DFT results

formula & system & theory & remark & activation energy for reaction out of the adsorbed state from the Arrhenius equation at 250 °C [eV] & log10 of the forward rate constant from the adsorbed state (s⁻¹) at 250 °C & log10 of the backward rate constant (s⁻¹) at 250 °C & log10 of the probability of reaction per gas-surface collision at 250 °C \\
\hline
a-SiO2 (4.1 OH/nm²) & reaction O-H* + HfCp(NMe2)3 → O-Hf(C5H5)(NMe2)2* + HNMe2 (HfCp(NMe2)3 = (cyclopentadienyl)tris(dimethylamido)hafnium) at a full inhibitor layer of 1,2,4-triazole (bound by triazole + OH* → C2H2N3* + H2O; 3.4 per nm²), less one molecule per cell,, at a gas pressure of 10 Pa, in a 1.45 nm² simulation cell & transition-state theory on rev-vdW-DF2//r²SCAN+rVV10 & not checked against measurements; from a constrained structure, not a true saddle; one patch of a glass that a learned potential made; the slab has a lower form; with estimated vibrations & 0.63 & 4.2 & 2.1 & -7.8 \\